Computed values

* CsRhSe2 (P-3m1), neutral vacancy on the Cs sublattice, 36-atom cell: HSEsol (remark: doubtful) total magnetization of the cell 1 μ_B
* CoCr2Se4 (C2/m): r2SCAN magnetic moment 1.02 μB per atom
* TiPdSi2 (P4/mmm): PET-MAD-S 1.6 (machine-learned potential) compression modulus 143 GPa
* Ca2Ni4ZnP3 (C222), Se-on-P substitution (5-fold site), 1 in 9: PBEsol density of states within about 0.4 eV of the Fermi energy 0.523 states/eV per atom
* Au2Ag6Sb, (010) film, about 13 Å thick (on the ordered crystal's own axes), with Hg for the outermost Ag: mBEEF density of states within about 0.2 eV of the Fermi energy 0.317 states/eV per atom
* TiSnSe4 (C2/m), sheet, 1 layer: r²SCAN+D3(BJ) (remark: doubtful: the cells may differ in a second way, such as a distortion that only some of them made, so their differences needn't come from the stated change) workfunction 6.00 eV
* Gd2O2Te (gadolinium oxytelluride) (I4/mmm), (101) surface, 3.7 Å film: r2SCAN EA 1.48 eV
* TiMnGaC (P63mc), neutral Mn interstitial, 32-atom cell: r2SCAN density of states within about 0.4 eV of the Fermi energy 0.552 states/eV per atom, near-E_F spin polarization 1.48 %, maximum spin magnetic moment on a single atom 2.664 μ_B
* In5Ge (Cmmm), (100) surface, 10.6 Å film: PBEsol density of states within about 0.2 eV of the Fermi energy 0.452 states/eV per atom
* Ca2Cu3ZnGa4 (P-4m2), neutral Ga-on-Cu antisite (5-fold site), 30-atom cell, from the pure elements: r²SCAN+D3(BJ)-ATM+SOC formation enthalpy -0.31 eV
* In7Te10 (R32), Bi-on-In substitution (site 3 of 3), 1 in 14: DD-r²SCANH calculated widest gap in the density of states around E_F 1.928 eV, calculated highest occupied to lowest unoccupied eigenvalue gap 1.928 eV
* CoPdPt7 (Fmm2): PBEsol mean nearest-neighbour (NN) distance of palladium for a coordination number of 12 2.735 Å